HSE run on an O vacancy with added H near the interface of amorphous SiO2 on amorphous InGaZnO4 (model 2), 2.3 Å into the amorphous InGaZnO4 from interface 1 (remark: one site in one model; the defect moves or rebonds away from this site; an unsure charge correction; a lower structure may be missing; the passivant doesn't stay bonded at the defect; a nearby site is lower; a lower state of another sort isn't counted; includes a wider rearrangement of the stack; not checked against measurements) finished: reaction energy for defect passivation using H2 molecules as source or sink of atoms, Fermi level at the middle of the amorphous InGaZnO4 band gap (exothermic negative) = -1.58 eV